Calculated properties

[BEEF-vdW] indium manganese zinc fluoride (In2MnZnF6) (Fm-3m), cadmium at the zinc position (Cd_Zn), substituted fraction x = 1/4: net μ_spin per cell = 20 μ_B, highest spin moment of any atom = 4.581 μ_B
[HSE12s] lithium zirconium manganese selenide (LiZrMn2Se6) (P-3m1), neutral lithium antisite on the manganese site (Li_Mn), 30-atom supercell: net μ_spin per cell = 15 μ_B, highest spin moment of any atom = 4.272 μ_B
[DFT (r2SCAN)] BaO6Cl2 (Fdd2), fluorine at the oxygen position (F_O) (site 2 of 3), substituted fraction x = 1/24: net μ_spin per cell = 1 μ_B, highest spin moment of any atom = 0.235 μ_B
[vdW-DF-cx] magnesium orthogermanate (Fddd), neutral germanium-site vacancy (V_Ge), 28-atom supercell: net μ_spin per cell = 4 μ_B, highest spin moment of any atom = 0.901 μ_B
[DFT (r2SCAN)] cadmium indate (I4_1/amd), molybdenum at the cadmium position (Mo_Cd), substituted fraction x = 1/4 (remark: doubtful: the moment doesn't fit the electron count, so bands are partly filled on this k-mesh): net μ_spin per cell = 2.333 μ_B, highest spin moment of any atom = 1.287 μ_B
[hybrid DFT (HSE06)] Mg14MnGa intermetallic (P-6m2), neutral nitrogen in an interstitial position (N_i), 48-atom supercell (remark: doubtful): net μ_spin per cell = 12.88 μ_B
[DFT (r2SCAN)] Sn3Ge11Si2 (P3m1), indium at the tin position (In_Sn) (site 1 of 3), substituted fraction x = 1/9 (remark: doubtful): net μ_spin per cell = 0.107 μ_B, highest spin moment of any atom = 0.011 μ_B
[DFT (r2SCAN)] BaSrSe2O8 (R-3), nitrogen at the oxygen position (N_O) (3-fold site), substituted fraction x = 1/32: net μ_spin per cell = 1 μ_B, highest spin moment of any atom = 0.638 μ_B
[DFT (PBEsol)] rubidium sodium magnesium phosphide (RbNaMg2P2) (P4mm), neutral sodium-site vacancy (V_Na), 24-atom supercell (remark: doubtful: the moment doesn't fit the electron count, so bands are partly filled on this k-mesh): net μ_spin per cell = 0.604 μ_B, highest spin moment of any atom = 0.061 μ_B
[DFT (r2SCAN)] LiLa2FeO6 (R-3), Sc substituting for Fe, 1 in 4 (remark: not the ground state): net μ_spin per cell = 7.001 μ_B, highest spin moment of any atom = 2.485 μ_B
[PBEsol+U] cesium hexabromouranate(IV) (Fm-3m), tantalum at the uranium position (Ta_U), substituted fraction x = 1/4: net μ_spin per cell = 7 μ_B, highest spin moment of any atom = 1.933 μ_B
[DFT (PBEsol)] reidite (zirconium silicate) (I4_1/a), gold at the zirconium position (Au_Zr), dopant: Au, 12.5%: net μ_spin per cell = 1 μ_B, highest spin moment of any atom = 0.370 μ_B
[rVV10] zirconium trisulfide (P2_1/m), bismuth at the zirconium position (Bi_Zr), substituted fraction x = 1/8: net μ_spin per cell = 1 μ_B, highest spin moment of any atom = 0.120 μ_B
[hybrid DFT (HSE06)] hafnium chromium aluminum carbide (Hf3CrAl2C2) (P3m1), silicon at the carbon position (Si_C) (next to 3 Cr and 3 Hf), substituted fraction x = 1/8: net μ_spin per cell = 9.537 μ_B, highest spin moment of any atom = 2.867 μ_B
[DFT (r2SCAN)] manganese distannide (I4/mcm) (remark: doubtful): net μ_spin per cell = 27.23 μ_B
[r²SCAN+rVV10] magnesium iron tantalum oxide (Mg2FeTaO6) (R3), chlorine at the oxygen position (Cl_O) (site 1 of 2), dopant: Cl, 4.17% (remark: not the ground state): net μ_spin per cell = 19 μ_B, highest spin moment of any atom = 3.952 μ_B
[DFT (LDA)] CaPtF6 (R-3), Lu substituting for Ca, 1 in 4: net μ_spin per cell = 0.994 μ_B, highest spin moment of any atom = 0.210 μ_B
[hybrid DFT (HSE06)] yttrium ruthenium iodide (Y7RuI12) (R-3), lutetium at the yttrium position (Lu_Y) (6-fold site), substituted fraction x = 1/14: net μ_spin per cell = 2 μ_B, highest spin moment of any atom = 0.095 μ_B
[DFT (PBEsol)] InAl5As3Sb3 (P3m1), Pb substituting for In, 1 in 4 (remark: doubtful: the moment doesn't fit the electron count, so bands are partly filled on this k-mesh): net μ_spin per cell = 0.556 μ_B, highest spin moment of any atom = 0.064 μ_B
[DFT (r2SCAN)] chalcopyrite silver gallium telluride, ruthenium at the silver position (Ru_Ag), substituted fraction x = 1/8 (remark: doubtful): net μ_spin per cell = 0.185 μ_B, highest spin moment of any atom = 0.127 μ_B
[r²SCAN+rVV10] zinc telluride (F-43m), tantalum at the zinc position (Ta_Zn), substituted fraction x = 1/16: net μ_spin per cell = 3 μ_B, highest spin moment of any atom = 1.625 μ_B
[r²SCAN+D3(BJ)-ATM] chalcopyrite CuBSe2 (I-42d), Ge substituting for Cu, 1 in 10: net μ_spin per cell = 1 μ_B, highest spin moment of any atom = 0.270 μ_B
[DFT (r2SCAN)] Pd7Au (Fm-3m), Ni substituting for Pd (next to 2 Au and 10 Pd), 1 in 28 (remark: doubtful): net μ_spin per cell = 11.19 μ_B
[DFT (PBEsol)] SrAgP (P63/mmc), Ge substituting for P, 1 in 8 (remark: doubtful): net μ_spin per cell = 0.425 μ_B, highest spin moment of any atom = 0.056 μ_B